Simulation summary

The recoil ejection of MoF from the surface of initially adsorbate-free Mo(110) slab with F added at an areal density of 7.2 nm⁻² (outward normal recoil on the MoF moiety as a whole, bridging ligands shared with neighbours included, surface coordination 10 Mo-Mo/1 Mo-F/2 F-Mo, Mo 1.40 Å down from the highest atom, 0.84 nm² surface cell, 0 K, 9.206 eV, one trajectory) was studied in r²SCAN molecular dynamics, where its peak force opposing MoF ejection equals 4.85 eV/Å, its MoF height relative to its initial position at maximum force equals 0.81 Å, its emission angle θ with respect to the surface normal as the MoF comes clear equals 42 degrees, its lateral kinetic energy of MoF as it clears the surface equals 0.17 eV, its kinetic energy of the MoF group about its centre of mass as it comes free equals 0.54 eV and its slab kinetic energy as MoF clears the surface equals 0.60 eV.
Ti on Zr's site in monoclinic ZrO2 (P21/c) (charge -1, spin 1/2, about C1 symmetry, nucleus: Zr with 7 O at 2.08 to 2.27 Å, 3.45 Å from the atom with the most spin) was studied in r²SCAN on HSE06 geometries, where its ∫(ρ↑ − ρ↓) dV over the atom's Voronoi cell equals 0.005 electrons.
the gas-phase ion-pair formation e⁻ + CrO2H(NMe2) → Cr(O)H(NMe2)⁺ + O⁻ + e⁻ was studied in CCSD(T)//ωB97X-D3(BJ) (remark: not checked against measurements; some of this molecule's thresholds have a large triples correction), where its thermochemical threshold at 0 K equals 12.65 eV.
Within r2SCAN, substitutional magnesium on an hafnium site in a-Hf41Si11N48 (averaged over sites) (remark: not checked against measurements; a learned potential made the glass; sites were chosen for an easy hop of the host's atom) is found to have an attractive interaction energy with a neighbouring Hf vacancy (negative if repulsive) of -0.37 eV, a jump barrier into an adjacent hafnium vacancy of 0.50 eV and an excess activation energy of vacancy-mediated hopping over Hf's own (hop barrier difference less vacancy binding) of -1.13 eV.
Within r2SCAN, a Zn atom (bonded to 4 O; 3.38 Å from the defect) at interstitial H (charge -1; as H on metal; nearest metals Ga at 1.6 Å, Zn at 2.9 Å, Zn at 3.1 Å, Ga at 3.2 Å and Zn at 3.4 Å) in amorphous Ga-Zn-O with Ga:Zn = 1:2 (remark: not checked against measurements; a learned potential made the glass; usually not the lowest form at this charge; without the cell's charged background, about 0.2 eV higher per unit of positive charge; with the core hole its sign may differ) is found to have an initial-state Zn 1s core-level shift (CLS) from the mean Zn binding energy in the defect-free film of -0.32 eV and an initial-state zinc 1s core-electron binding energy minus that of the same atom without the defect of 0.03 eV.
Within LAK on r²SCAN geometries, a Ga atom (bonded to 4 O; 3.90 Å from the defect) at an O vacancy (charge 0; the missing O was bonded to 3 Ga; nearest metals Ga at 1.3 Å, Ga at 1.4 Å, Ga at 3.0 Å, Ga at 3.2 Å and Ga at 3.5 Å) in amorphous Ga-Zn-O with Ga:Zn = 5:1 (remark: such values missed their lab check; a learned potential made the glass; includes a lasting rearrangement of the glass) is found to have a NQCC C_Q for Ga-71 of -11.8 MHz.
Within LAK on r²SCAN geometries, an O atom (bonded to 1 In and 2 Ga; to 1 In and 3 Ga without the defect; 2.14 Å from the defect) at an O vacancy holding two H (charge +2; as one H on metal and a hydroxyl; the missing O was bonded to 2 In and 2 Ga; nearest metals Ga at 2.0 Å, In at 2.3 Å, Ga at 2.3 Å, In at 3.0 Å and In at 3.3 Å) in amorphous In-Ga-O with In:Ga = 1:1 (remark: such values missed their lab check; a learned potential made the glass) is found to have an oxygen-17 quadrupolar coupling C_Q of 3.88 MHz.
an α-In2Se3-type monolayer of In2SeTe2 (Se-In-Te-In-Te from the bottom) (the polar form is the one with its fourfold metal below, uniform polarization reversal at fixed lattice, starting with the fourfold metal below and sixfold above, s is the path length over all atoms) was studied in r²SCAN+rVV10 (remark: not checked against measurements; rough, as the gap is nearly or fully closed), where its electrostatic potential difference Δφ at reaction coordinate s = 5.27 Å, vacuum above minus below equals 1.36 V.
Within HSE06, an O vacancy near the interface of HfO2 on GaN(0001) (4.7 Å into the amorphous HfO2 from interface 2, the N face, (000-1), of GaN against HfO2, at a site bonded to 3 Hf, Fermi level at the VBM of GaN, against O2 molecules) (remark: one site in one model; not converged with the cell's size; a lower structure may be missing; not checked against measurements) is found to have an E_f (q = +2) of -0.69 eV.
a Ga vacancy with added 3 H near the interface of amorphous SiO2 on amorphous InGaZnO4 (2.6 Å into the amorphous InGaZnO4 from interface 1) was studied in HSE06 (remark: one site in one model; a metastable level; the glass itself may hold the carrier; the passivant doesn't stay bonded at the defect; includes a wider rearrangement of the stack; an unsure charge correction; this method missed its lab check), where its (+4/+2) charge transition level above the VBM of amorphous InGaZnO4 equals 0.62 eV.
Within HSE06, an Ag dopant on a Hf site in monoclinic hafnium oxide (charge 0, spin 1/2, about C1 symmetry, nucleus: Hf with 7 O at 2.04 to 2.26 Å, 2.1 Å from the atom with the most spin) (remark: the isotropic part lacks core polarization) is found to have a ¹⁷⁷Hf HFC principal value Aii (lowest in magnitude) of -18.4 MHz, a hafnium-177 hyperfine interaction tensor eigenvalue with the middle absolute value of -19.1 MHz and a largest-magnitude principal value of the ¹⁷⁷Hf hyperfine tensor of -21.2 MHz.
Within r2SCAN, HfO2 (polar orthorhombic Pca2₁) doped with Y on 6.25% of the cation sublattice and charge-balanced by vacancies on 1.56% of O sites ((001)-oriented film at -3% epitaxial strain, biaxial, one Hf30Y2O63 special quasirandom structure, uniform switching through the t-phase) (remark: the same calculation in r2SCAN+rVV10 missed its lab check; real films switch at far lower fields) is found to have an ideal coercive field from the steepest point of the switching energy profile, forward of 15.4 MV/cm and an ideal coercive field from the steepest point of the switching energy profile, backward of 12.8 MV/cm.
Within PBEsol + non-self-consistent spin-orbit coupling on rescaled r²SCAN geometries, a free-standing 0.63 nm thick (110) film of TaC (Fm-3m) (4 atomic layers, 300 K, current along [1-10]) (remark: not checked against measurements) is found to have a Sharvin conductance per unit width with EF shifted by -0.2 eV of 5.99 G₀/nm, a Sharvin conductance per unit width with EF shifted by -0.1 eV of 6.11 G₀/nm, a Sharvin conductance per unit width with EF shifted by +0.1 eV of 5.51 G₀/nm and a Sharvin conductance per unit width with EF shifted by +0.2 eV of 4.02 G₀/nm.
A Cl atom (bonded to Si) of intact adsorbed SiMeCl3 on adsorbate-free Rh(111) (surface concentration Γ = 1.01 nm⁻²) was studied in RPBE ΔSCF on r²SCAN+rVV10 geometries (remark: its lab check passed, but had no case like this; at best metastable, as a reacted form is lower; the hole is probably overscreened in this small cell; a charge-transfer final state, so the main line may lie higher), where its Cl 2p3/2 BE (vs. EF, one-point calibration to experiment) equals 200.48 eV.
Within HSE06 on r²SCAN geometries, a Ga atom (bonded to 4 O; 3.34 Å from the defect) at an O vacancy holding one H (charge -1; as H on metal; the missing O was bonded to 1 In, 1 Ga and 1 Zn; nearest metals Zn at 1.7 Å, Ga at 1.7 Å, In at 2.3 Å, In at 2.8 Å and Zn at 3.2 Å) in a-InGaZnO (In:Ga:Zn = 2:1:3) (remark: such values missed their lab check; a learned potential made the glass; it may ionize in a larger cell; metals trap two of the electrons, and in HSE06 such forms are almost never as stable as charge +1) is found to have a NQCC C_Q for Ga-71 of 19.2 MHz.
Within ωB97X-D3(BJ), the transition state of the gas-phase protolysis CrO2Cl2 + (CH3)2NNH2 → CrO2(CH3N(CH3)NH)Cl + HCl (S = 0 pathway) is found to have a length of the breaking Cr–Cl bond of 3.02 Å, a Cr-Cl Mayer bond order (breaking bond) of 0.28, a length of the breaking H–N bond of 1.10 Å, a H-N Mayer bond order (breaking bond) of 0.67, a r_Cr–N (forming bond) of 1.97 Å and a Mayer bond order of the incipient Cr···N bond of 1.06.
A C dopant on an As site in cubic boron arsenide (q = -1, point group Td) was studied in PBEsol at r²SCAN's lattice, where its average C–B bond length (4 bonds of the defect C, 64-site supercell, single k-point) equals 1.720 Å.
Within r²SCAN-D4/SMD//B3LYP-D4, the aqueous cleavage of the Y-O bond of YF2(H2O)-OY(OH)2(H2O) (a cluster model of Y2O3) by H3PO4 (3 further explicit waters, etchant at 1 mol/L, a path on which the metal first binds the new group) (remark: this method missed its lab check; in ωB97M-V/SMD it lies below a neighboring minimum, so is no barrier from that side; includes the metal's uptake of water; the metal may hold too few waters; forms with a further bridge, which can be much lower, were left out) is found to have a ΔG(TS3, Y–O cleavage) vs. separated reactants at 25 °C of -144.1 kJ mol⁻¹.
Within harmonic transition-state theory on rev-vdW-DF2, the reaction Co(iPr-dad)2* → Co(CH3CH(CH3)NCHCNCH(CH3)CH3)(iPr-dad)* + H* on Si-terminated CoSi2(111) precovered with 6.1 H per nm² (1.49 nm² cell, iPr-dad: 1,4-diisopropyl-1,4-diazabutadiene) (remark: this method missed its lab check on clean surfaces' barriers; any barrier to entering the layer is left out; may be too fast, as any rise to the separated fragments isn't counted) is found to have a log10 of the reactive sticking probability at 300 °C, assuming no blocking by the layer of -4.8.
A substitutional Sn impurity complexed with a H interstitial in carbon (Fd-3m) (energetically preferred configuration in each charge state) was studied in DD-r²SCAN (remark: the pair may not be bound), where its minimum principal component of the elastic dipole tensor for q = 0 (positive = expansive) equals 48.4 eV, its middle principal value of the elastic dipole tensor Pij at q = 0 (positive = expands the crystal) equals 56.9 eV and its elastic dipole tensor, max. principal value (q = 0, > 0 for expansion) equals 83.4 eV.
Interstitial H next to interstitial O in zinc-blende SiGe (F-43m) (an ordered alloy, net spin 0 μB at charge +1 and 1 μB at charge 0, in a metastable form at charge 0) was studied in r2SCAN (remark: one charge is never the lowest (negative U); one charge would lose its carrier to a band; depends on the cell's size; such barriers missed their lab check, and real ones can be far lower), where its electron capture barrier Eb (classical, CCD, initial charge state q = +1) equals 0.01 eV and its activation barrier for capture of an electron at charge +1, Marcus model equals 0.01 eV.
Within PBEsol, the band of the antisymmetric deformation of CH3 bonded to C (mixed with the scissor of CH2 bonded to C and N; 2 modes per cell) at the reacting site after the step N-Hf(NH2)(NEtMe)2* + NH3 → N-Hf(NH2)2(NEtMe)* + HNEtMe (earlier: Hf(NEtMe)4 binds at N-H and loses NEtMe as HNEtMe, then NH3 replaces the grafted group's NEtMe with NH2, releasing HNEtMe) on β-Si3N4(0001) with NH2 and NH coverages of 6.0 and 6.0 nm⁻² (1.5 nm² surface cell) (remark: not checked against measurements; the product may have lower forms; rough, from few k-points) is found to have an integrated IR absorption intensity per cell, summed over both in-plane polarisations of 4.6 km/mol.
Within HSE06, a Cu dopant on a La site in A-type lanthanum oxide (charge +2, spin 1, about C1 symmetry, nucleus: La with 7 O at 2.33 to 2.78 Å, 2.78 Å from the atom with the most spin, mean of 2 alike) (remark: a lower, rearranged state exists) is found to have a ∫(ρ↑ − ρ↓) dV over the atom's Voronoi cell of -0.004 electrons, a Np↑ − Np↓ in the atom's PAW sphere of -0.001 electrons and a d-projected spin magnetization within the atom's PAW sphere of -0.002 electrons.
Within r²SCAN+rVV10, a bilayer of SnSSe (S-Sn-Se from the bottom) on SnSe2 with its upper layer shifted 1/6 of the cell's long diagonal from AbC CbA stacking (sites lettered from the bottom, anions in capitals, strained to a common lattice, AbC AcB is at 1/3) (remark: not checked against measurements) is found to have a relative energy ΔE (reference: AbC AcB stacking) of 54.08 meV per unit cell, an interlayer spacing d (between the facing atomic planes) of 3.524 Å and an electrostatic potential of the top vacuum region relative to the bottom one of 292.4 mV.
Within HSE06, B on Si's site next to Te on Si's site in diamond cubic Si (Fd-3m) (charge 0, spin 1/2, about Cs symmetry, nucleus: Si with 4 Si at 2.36 Å, 8.13 Å from the atom with the most spin) (remark: the cell is far too small for this state; sensitive to the k-mesh) is found to have a ∫(ρ↑ − ρ↓) dV over the atom's Voronoi cell of 0.005 electrons, a s-orbital spin population in the atom's PAW sphere of 0.002 electrons and a Np↑ − Np↓ in the atom's PAW sphere of 0.001 electrons.
the first transition state in the aqueous cleavage of the Si-O bond of Si(CH2OH)(OH)2-OSiH3 (a cluster model of a low-k film or a silane's monolayer) by F⁻ (3 further explicit waters, etchant at 1 mol/L, associative path; at this point: Si-F forms) was studied in ωB97M-V/SMD//B3LYP-D4, where its Wiberg bond index of the Si–O bond to the leaving group equals 0.63, its net atomic charge of the silicon centre from intrinsic atomic orbitals equals 1.78 e, its charge of the departing O atom in the intrinsic atomic orbital basis equals -1.03 e and its forming-bond Si–F Wiberg index equals 0.23.
A Cl dopant on a P site in zinc blende gallium phosphide (total magnetization (μB): 1 for q = +1, 0 for q = 0) was studied in r2SCAN (remark: one charge is never the lowest (negative U); one vibration describes it poorly; from an extrapolated curve; such values missed their lab check), where its Huang–Rhys factor in charge state +1, starting from the geometry of charge state 0 equals 100.
Within r²SCAN+rVV10//rev-vdW-DF2, TiCl4* dissociation to TiCl3* + Cl* over H-precovered (17.6 nm⁻²), Si-terminated C54-TiSi2(111) (supercell area of 1.36 nm²) (remark: the same calculation in rev-vdW-DF2 missed its lab check on clean surfaces' barriers; the surface itself rearranges; the layer has a lower arrangement that the search missed; the barrier may be too high, as the path starts above the reactants' lowest state; the search may have missed a lower arrangement of the layer; may include a further rebuilding of the surface) is found to have an activation energy from the adsorbed reactant of 0.75 eV.
An O atom (bonded to 3 In and 1 Ga at 1.84 to 2.26 Å) in amorphous In-Ga-O with In:Ga = 2:1 (melt-quench model no. 3, without defects) was studied in r²SCAN with semicore states (remark: such values missed their lab check; a learned potential made the glass), where its oxygen-17 quadrupolar coupling C_Q equals 2.43 MHz.
Within ωB97M-V//ωB97X-D3(BJ), the gas-phase dissociation SiI(NMe2)3⁺ → SiI(NMe2)2 + NMe2⁺ (rearranged) (remark: not checked against measurements) is found to have a D(0 K) of 2.25 eV.
A C dopant on an O site in rock salt magnesium oxide (μ_tot(q = +3) = 1 μB, μ_tot(q = +2) = 2 μB, q = +3 in a metastable atomic configuration) was studied in DD-r²SCAN (remark: it has rearranged away from the named sites; one charge is never the lowest (negative U)), where its E(+3/+2) - E_VBM equals 2.16 eV and its E_CBM - E(+3/+2) equals 6.46 eV.
a free-standing (001) film of 6 cation layers cut from antipolar orthorhombic (Pbca) Hf0.5Zr0.5O2 (indexed on a 10.0 × 5.2 × 5.1 Å cell, Hf and Zr in alternate planes, with 2 × (O replaced by 2 F) on each face per 53 Å² cell) was studied in r²SCAN on r²SCAN+rVV10 geometries (remark: not checked against measurements; the bare film is only metastable), where its E(products) − E(reactants) per O replaced by 2 F when the clean slab reacts with HF and liberates H2O equals -3.154 eV.